DD-PBE0 on HSE06 geometries run on beta-Ga2O3 (C2/m, No. 12), complex of Li replacing Ga and a missing O atom, charge +1, spin 1/2, on the Ga site with 4 O at a mean 1.84 Å and the O site with 3 Ga at a mean 1.91 Å, about C1 symmetry, nucleus: Ga with 4 O at 1.83 to 1.86 Å, 3.32 Å from the atom with the most spin (remark: the isotropic part lacks core polarization) finished: isotropic hyperfine parameter a(⁶⁹Ga) = -15.2 MHz, dipolar hyperfine coupling T(⁶⁹Ga) (A∥ = A_iso + 2T) = 0.51 MHz
PBEsol on HSE06 geometries run on wurtzite GaN (P63mc), Os on Ga's site, charge 0, spin 1/2, about Cs symmetry, nucleus: Ga with 4 N at 1.92 to 1.95 Å, 3.36 Å from the atom with the most spin, mean of 2 alike (remark: the isotropic part lacks core polarization) finished: isotropic hyperfine parameter a(⁶⁹Ga) = 162 MHz, dipolar hyperfine coupling T(⁶⁹Ga) (A∥ = A_iso + 2T) = 4.59 MHz
HSE06 run on GaAs, vanadium replacing Ga, charge -1, spin 3/2, about C3v symmetry, nucleus: Ga with 4 As at 2.42 to 2.46 Å, 4.15 Å from the atom with the most spin, mean of 3 alike (remark: the isotropic part lacks core polarization) finished: isotropic hyperfine parameter a(⁶⁹Ga) = 66.2 MHz, dipolar hyperfine coupling T(⁶⁹Ga) (A∥ = A_iso + 2T) = 1.37 MHz